First-principles data

Compound, Case, Method, Remark, Result
surface obtained by adding 10.2 Cl atoms per nm² to pristine Si(100) with tilted dimers in p(2×2) order, "one impact of a neutral 15 eV Ar atom, 0° incidence, line of flight 1.55 Å from Cl located 0.7 Å under the top and 1.81 Å from Cl located 1.9 Å under the top, surface temperature 0 K", r2SCAN+rVV10 on r2SCAN geometries, "not checked against measurements; one trajectory, not a mean", reaction energy for initial slab + free projectile → relaxed slab + outgoing species at rest 1.70 eV
rearranged form of bare β-Si3N4(0001), "one impact of a neutral 5 eV O atom, incident along the normal, on a line that passes 1.78 Å from N 0.8 Å below the top and 0.46 Å from Si 1.9 Å below the top, slab at 0 K", RPBE on r2SCAN geometries, "not checked against measurements; one trajectory, not a mean", "residual energy change of the relaxed slab with the O and everything it emitted, at rest, versus the pristine slab and the isolated projectile -2.88 eV"
bare Mo(110), "one impact of a neutral 50 eV Ar atom, incident along the normal, on a line that passes 0.87 Å from Mo at the top and 0.84 Å from Mo 2.1 Å below the top, slab at 0 K", r2SCAN, "not checked against measurements; one trajectory, not a mean", reaction energy for initial slab + free projectile → relaxed slab + outgoing species at rest 2.97 eV
clean Ge(100) surface with the p(2×2) buckled-dimer reconstruction, "one impact of a neutral 25 eV Ar atom, 0° incidence, line of flight 1.00 Å from Ge located 1.6 Å under the top and 1.57 Å from Ge located 3.0 Å under the top, surface temperature 0 K", r2SCAN, "not checked against measurements; not converged with the k-mesh; one trajectory, not a mean", reaction energy for initial slab + free projectile → relaxed slab + outgoing species at rest 4.53 eV
uncovered amorphous InGaZnO₄ surface, "one impact of a neutral 25 eV Cl atom, normal incidence, impact line 0.86 Å from an O atom 2.0 Å below the top and 1.02 Å from a Zn atom 2.0 Å below the top, slab at 0 K", PBEsol on r2SCAN geometries, "not checked against measurements; one trajectory, not a mean; a learned potential made the glass", "residual energy change of the relaxed slab with the Cl and everything it emitted, at rest, versus the pristine slab and the isolated projectile 1.73 eV"
Cl-terminated Si₀.₅Ge₀.₅(100)-(2×1) (one Cl per dimer atom), "one impact of a neutral 25 eV Ar atom, perpendicular incidence, target point 0.1 Å from the highest Si, line 0.64 Å from Cl lying 1.9 Å above the top and 0.10 Å from Si lying at the top, substrate at 0 K", r2SCAN, "not checked against measurements; a longer run might end differently; one trajectory, not a mean", reaction energy for initial slab + free projectile → relaxed slab + outgoing species at rest 4.68 eV
reconstructed amorphous SiO₂ with F, "one impact of a neutral 25 eV Kr atom, normal incidence, impact line 0.56 Å from a F atom 1.4 Å below the top and 0.92 Å from a Si atom 2.3 Å below the top, slab at 0 K", r2SCAN, "not checked against measurements; the slab is thin for this impact; one trajectory, not a mean; a learned potential made the glass", reaction energy for initial slab + free projectile → relaxed slab + outgoing species at rest 3.90 eV
fluorinated monoclinic HfO₂(1̄11) surface with 18.3 F atoms per nm², "one impact of a neutral 50 eV Ar atom, perpendicular incidence, target point 0.1 Å from the highest Hf, line 0.54 Å from F lying 1.8 Å above the top and 0.10 Å from Hf lying at the top, substrate at 0 K", r2SCAN, "not checked against measurements; one trajectory, not a mean", reaction energy for initial slab + free projectile → relaxed slab + outgoing species at rest 7.93 eV
pristine MgO(100), "one impact of a neutral 5 eV H atom, incident along the normal, on a line that passes 1.09 Å from O at the top and 1.11 Å from Mg at the top, slab at 0 K", RPBE on r2SCAN geometries, "not checked against measurements; one trajectory, not a mean", "residual energy change of the relaxed slab with the H and everything it emitted, at rest, versus the pristine slab and the isolated projectile -0.52 eV"
clean Ru(0001), "one impact of a neutral 5 eV Cl atom, at normal incidence, lateral offsets 0.77 Å from Ru at the top and 1.30 Å from Ru 2.0 Å down from the top, surface at 0 K", RPBE on r2SCAN geometries, "not checked against measurements; one trajectory, not a mean", "residual energy change of the relaxed slab with the Cl and everything it emitted, at rest, versus the pristine slab and the isolated projectile -3.32 eV"
α-Al₂O₃(0001) hydroxylated to 15.3 bridging OH per nm², "one impact of a neutral 50 eV Ar atom, normal-incidence trajectory, lateral offset 1.44 Å from H (0.8 Å above top) and 0.95 Å from O (at top), T = 0 K", r2SCAN, "not checked against measurements; a longer run might end differently; one trajectory, not a mean", reaction energy for initial slab + free projectile → relaxed slab + outgoing species at rest 4.09 eV
free monolayer of h-BN, "one impact of a neutral 5 eV O atom, incident along the normal, on a line that passes 0.71 Å from B at the top and 0.73 Å from N at the top, slab at 0 K", r2SCAN+rVV10 on r2SCAN geometries, "not checked against measurements; one trajectory, not a mean", "residual energy change of the relaxed slab with the O and everything it emitted, at rest, versus the pristine slab and the isolated projectile -1.33 eV"